Simulation summary

DFT (r2SCAN) run on Pd7GaP2Te2 (space group I4/mmm) finished: width of hyperbolic range = 0.37 eV, mean interband ε2 from 800 to 2500 nm = 37
r2SCAN+rVV10 shifted to the HSE06 gap run on C4H7GaO8 (space group Ibam) finished: refractive index at long wavelengths = 1.58, electronic permittivity = 2.48, refractive index at 589 nm = 1.59, birefringence at long wavelengths = 0.065, birefringence at 589 nm = 0.068, Abbe number = 65